{"compound": "two-atom system of uncharged O and Tl in free space", "system": "lowest electronic state found, relative to the separate atoms", "method": "scalar-relativistic ωB97M-V", "remark": "not checked against measurements", "interaction energy (0.2 Å apart) [eV]": 10153.2, "interaction energy (0.25 Å apart) [eV]": 6307.8, "interaction energy (0.3 Å apart) [eV]": 4079.5, "interaction energy (0.35 Å apart) [eV]": 2746.1, "interaction energy (0.4 Å apart) [eV]": 1922.5, "interaction energy (0.45 Å apart) [eV]": 1385.0}
{"compound": "two-atom system of uncharged S and In in free space", "system": "lowest electronic state found, relative to the separate atoms", "method": "scalar-relativistic MP2", "remark": "not checked against measurements", "interaction energy (0.25 Å apart) [eV]": 8334.0, "interaction energy (0.3 Å apart) [eV]": 5562.1, "interaction energy (0.35 Å apart) [eV]": 3838.7, "interaction energy (0.4 Å apart) [eV]": 2688.4, "interaction energy (0.5 Å apart) [eV]": 1435.5, "interaction energy (0.6 Å apart) [eV]": 842.8}
{"compound": "two-atom system of uncharged Ar and Pd in free space", "system": "lowest electronic state found, relative to the separate atoms", "method": "scalar-relativistic ωB97M-V", "remark": "not checked against measurements", "interaction energy (1.2 Å apart) [eV]": 48.02, "interaction energy (1.3 Å apart) [eV]": 31.50, "interaction energy (1.4 Å apart) [eV]": 20.56, "interaction energy (1.5 Å apart) [eV]": 13.26, "interaction energy (1.6 Å apart) [eV]": 8.415, "interaction energy (1.8 Å apart) [eV]": 3.199}
{"compound": "two-atom system of uncharged S and Ar in free space", "system": "lowest electronic state found, relative to the separate atoms", "method": "scalar-relativistic r²SCAN", "remark": "not checked against measurements", "interaction energy (0.15 Å apart) [eV]": 10224.8, "interaction energy (0.2 Å apart) [eV]": 5875.0, "interaction energy (0.25 Å apart) [eV]": 3717.4, "interaction energy (0.3 Å apart) [eV]": 2558.8, "interaction energy (0.35 Å apart) [eV]": 1818.6, "interaction energy (0.4 Å apart) [eV]": 1289.4}